Calculated properties

HSE06 on r2SCAN geometries gives an O atom (bonded to 1 In, 1 Ga and 2 Zn; 2.78 Å from the defect) at an O vacancy (charge +2; the missing O was bonded to 2 Ga and 1 Zn; nearest metals Ga at 1.9 Å, Ga at 2.0 Å, Zn at 2.7 Å, Zn at 2.8 Å and Zn at 3.2 Å) in amorphous InGaZnO4 (cooled at 3 K/ps) (remark: such values missed their lab check; a learned potential made the glass; the sign means little, as η is near 1) a quadrupole coupling C_Q of ¹⁷O of -2.84 MHz.